First-principles data

| crystal | symmetry | method | volume [Å³/atom] |
|---|---|---|---|
| NbScCa₂O₆ | Pmm2 | SevenNet-0 (machine-learned potential) | 14.0 |